Simulation summary

Within LAK on r2SCAN geometries, a Zn atom (bonded to 4 O at 1.90 to 2.01 Å) in amorphous indium gallium zinc oxide with an atomic ratio of In:Ga:Zn = 2:2:1 (pristine, quenched model 2) (remark: such values missed their lab check; a learned potential made the glass) is found to have a ⁶⁷Zn quadrupole coupling constant (C_Q) of 26.1 MHz. A Zn atom (bonded to 4 O; to 5 O without the defect; 3.61 Å from the defect) at interstitial H (charge -1; as a hydroxyl; nearest metals Ga at 2.4 Å, In at 2.6 Å, In at 2.8 Å, Ga at 2.8 Å and In at 2.8 Å) in low-density amorphous InGaZnO<sub>4</sub> (5.53 g/cm³) was studied in HSE06 on r2SCAN geometries (remark: such values missed their lab check; a learned potential made the glass; the structure isn't a minimum in HSE06; metals trap two of the electrons, and in HSE06 such forms are almost never as stable as charge +1; includes a lasting rearrangement of the glass), where its ⁶⁷Zn quadrupole coupling constant (C_Q) equals 13.1 MHz. Within LAK on r2SCAN geometries, a Zn atom (bonded to 4 O; 2.30 Å from the defect) at an O vacancy holding one H (charge -1; as H on metal; the missing O was bonded to 1 In, 1 Ga and 2 Zn; nearest metals Zn at 1.9 Å, Ga at 1.9 Å, In at 2.2 Å, Zn at 2.3 Å and Zn at 3.4 Å) in amorphous indium gallium zinc oxide with an atomic ratio of In:Ga:Zn = 5:1:6 (remark: such values missed their lab check; a learned potential made the glass; it may ionize in a larger cell; metals trap two of the electrons, and in HSE06 such forms are almost never as stable as charge +1) is found to have a ⁶⁷Zn quadrupole coupling constant (C_Q) of 35.2 MHz. A Zn atom (bonded to 4 O; 3.67 Å from the defect) at an O vacancy holding one H (charge +1; as H on metal; the missing O was bonded to 4 Zn; nearest metals Zn at 1.7 Å, Zn at 2.1 Å, Zn at 2.8 Å, Zn at 3.2 Å and Zn at 3.6 Å) in amorphous GaZnO_x (Ga/Zn = 1/5) was studied in HSE06 on r2SCAN geometries (remark: such values missed their lab check; a learned potential made the glass; includes a lasting rearrangement of the glass), where its ⁶⁷Zn quadrupole coupling constant (C_Q) equals -13.0 MHz. A Zn atom (bonded to 4 O; 3.49 Å from the defect) at an O vacancy holding one H (charge +1; as H on metal; the missing O was bonded to 2 In and 2 Zn; nearest metals Zn at 1.8 Å, Zn at 2.0 Å, In at 2.3 Å, In at 2.6 Å and Ga at 3.4 Å) in amorphous indium gallium zinc oxide with an atomic ratio of In:Ga:Zn = 2:1:1 was studied in LAK on r2SCAN geometries (remark: such values missed their lab check; a learned potential made the glass), where its ⁶⁷Zn quadrupole coupling constant (C_Q) equals 12.6 MHz. A Zn atom (bonded to 4 O at 1.91 to 2.06 Å) in amorphous indium gallium zinc oxide with an atomic ratio of In:Ga:Zn = 3:1:2 (pristine, quenched model 2) was studied in r2SCAN with semicore states (remark: such values missed their lab check; a learned potential made the glass), where its ⁶⁷Zn quadrupole coupling constant (C_Q) equals 26.2 MHz. A Zn atom (with a share of the trapped electrons; neighbours O at 1.94 and 2.10 Å; nearest metal Zn at 2.59 Å; 2.65 Å from the defect) at interstitial H (charge -1; as a hydroxyl; nearest metals Zn at 2.5 Å, Zn at 2.6 Å, In at 2.7 Å, In at 2.9 Å and Zn at 2.9 Å) in amorphous indium gallium zinc oxide with an atomic ratio of In:Ga:Zn = 2:1:3 was studied in r²SCAN (remark: such values missed their lab check; a learned potential made the glass; it may ionize in a larger cell; metals trap two of the electrons, and in HSE06 such forms are almost never as stable as charge +1), where its ⁶⁷Zn quadrupole coupling constant (C_Q) equals 32.0 MHz and its EFG tensor asymmetry equals 0.68. Within HSE06 on r2SCAN geometries, a Zn atom (bonded to 4 O; 2.83 Å from the defect) at interstitial H (charge -1; as H on metal; nearest metals Zn at 1.8 Å, In at 1.9 Å, Zn at 2.8 Å, Ga at 3.0 Å and Zn at 3.2 Å) in amorphous indium gallium zinc oxide with an atomic ratio of In:Ga:Zn = 1:2:1 (remark: such values missed their lab check; a learned potential made the glass; usually not the lowest form at this charge; includes a lasting rearrangement of the glass) is found to have a ⁶⁷Zn quadrupole coupling constant (C_Q) of -21.6 MHz. Within r²SCAN, a Zn atom (bonded to 4 O at 1.89 to 2.13 Å) in amorphous In-Ga-Zn oxide (In:Ga:Zn = 1:1:2) (defect-free, quenched sample 3) (remark: such values missed their lab check; a learned potential made the glass) is found to have a ⁶⁷Zn quadrupole coupling constant (C_Q) of 24.6 MHz and an EFG tensor asymmetry of 0.42. Within r2SCAN with semicore states, a Zn atom (bonded to 4 O at 1.93 to 2.04 Å) in amorphous indium gallium zinc oxide with an atomic ratio of In:Ga:Zn = 1:1:4 (pristine, quenched model 1) (remark: such values missed their lab check; a learned potential made the glass) is found to have a ⁶⁷Zn quadrupole coupling constant (C_Q) of 15.1 MHz. A Zn atom (bonded to 4 O; 2.55 Å from the defect) at interstitial H (charge +1; as a hydroxyl; nearest metals Zn at 2.3 Å, Zn at 2.6 Å, In at 2.6 Å, In at 2.6 Å and Ga at 2.8 Å) in amorphous indium gallium zinc oxide with an atomic ratio of In:Ga:Zn = 5:1:3 was studied in r²SCAN (remark: such values missed their lab check; a learned potential made the glass), where its ⁶⁷Zn quadrupole coupling constant (C_Q) equals -20.5 MHz and its EFG tensor asymmetry equals 0.84. A Zn atom (neighbours O at 1.97, 1.97, 2.00 and 2.04 Å; nearest metal Zn at 2.87 Å; 3.69 Å from the defect) at an O vacancy (charge +2; the missing O was bonded to 3 In and 1 Zn; nearest metals In at 2.0 Å, In at 2.2 Å, In at 2.6 Å, Zn at 2.8 Å and Zn at 2.9 Å) in amorphous In-Zn oxide (In:Zn = 1:3) was studied in r²SCAN (remark: such values missed their lab check; a learned potential made the glass; includes a lasting rearrangement of the glass), where its ⁶⁷Zn quadrupole coupling constant (C_Q) equals 22.2 MHz and its EFG tensor asymmetry equals 0.82. A Zn atom (with a share of the trapped electrons; neighbours O at 2.00, 2.03 and 2.24 Å; nearest metal Zn at 2.64 Å; 1.71 Å from the defect) at an O vacancy (charge 0; the missing O was bonded to 1 In and 3 Zn; nearest metals Zn at 1.5 Å, Zn at 1.7 Å, Zn at 1.7 Å, Zn at 2.7 Å and In at 3.0 Å) in amorphous InZnO_x (In/Zn = 1/1) was studied in LAK on r2SCAN geometries (remark: such values missed their lab check; a learned potential made the glass; it may ionize in a larger cell; includes a lasting rearrangement of the glass), where its ⁶⁷Zn quadrupole coupling constant (C_Q) equals 24.0 MHz and its EFG tensor asymmetry equals 0.63. A Zn atom (bonded to 4 O at 1.93 to 2.01 Å) (the lower in coupling of 2 such) in amorphous InZnO_x (In/Zn = 1/5) (pristine, quenched model 1) was studied in r²SCAN (remark: such values missed their lab check; a learned potential made the glass), where its ⁶⁷Zn quadrupole coupling constant (C_Q) equals -19.2 MHz and its EFG tensor asymmetry equals 0.74. Within LAK on r2SCAN geometries, a Zn atom (bonded to 5 O; to 4 O without the defect; 2.46 Å from the defect) at interstitial H (charge +1; as a hydroxyl; nearest metals Zn at 2.5 Å, Zn at 2.5 Å, In at 2.5 Å, Ga at 2.8 Å and Ga at 2.8 Å) in amorphous indium gallium zinc oxide with an atomic ratio of In:Ga:Zn = 4:2:3 (remark: such values missed their lab check; a learned potential made the glass) is found to have a ⁶⁷Zn quadrupole coupling constant (C_Q) of -12.9 MHz. A Zn atom (bonded to 4 O; 3.27 Å from the defect) at an O vacancy holding one H (charge -1; as H on metal; the missing O was bonded to 4 Zn; nearest metals Zn at 1.6 Å, Zn at 1.8 Å, Zn at 1.9 Å, Zn at 2.1 Å and Zn at 2.9 Å) in amorphous GaZnO_x (Ga/Zn = 1/2) was studied in HSE06 on r2SCAN geometries (remark: such values missed their lab check; a learned potential made the glass; it may ionize in a larger cell; metals trap two of the electrons, and in HSE06 such forms are almost never as stable as charge +1), where its ⁶⁷Zn quadrupole coupling constant (C_Q) equals -8.3 MHz. Within HSE06 on r2SCAN geometries, a Zn atom (bonded to 5 O at 1.96 to 2.22 Å) in amorphous In-Ga-Zn oxide (In:Ga:Zn = 2:1:2) (defect-free, quenched sample 2) (remark: such values missed their lab check; a learned potential made the glass) is found to have a ⁶⁷Zn quadrupole coupling constant (C_Q) of 14.6 MHz. Within LAK on r2SCAN geometries, a Zn atom (bonded to 4 O at 1.89 to 2.12 Å) in amorphous indium gallium zinc oxide with an atomic ratio of In:Ga:Zn = 1:3:6 (pristine, quenched model 3) (remark: such values missed their lab check; a learned potential made the glass) is found to have a ⁶⁷Zn quadrupole coupling constant (C_Q) of 26.0 MHz.